A surface Mo atom (bonded to 10 Mo, and to Si of the adsorbate; 0.1 Å above the adsorbate-free surface's top heavy atom) beside the adsorbed product of the step SiH2* → SiH* + H* (earlier: SiH4 dissociates at its bond to H, then the fragment gives H to the face) on bare Mo(110) surface (coverage 0.89 per nm²) was studied in RPBE ΔSCF on r²SCAN+rVV10 geometries (remark: its lab check passed, but had no case like this; the product may have lower forms), where its Mo 3d5/2 binding energy (referenced to the Fermi level, calibrated to one measured line) equals 227.76 eV and its Mo 3d5/2 CLS relative to the substrate component equals -0.14 eV.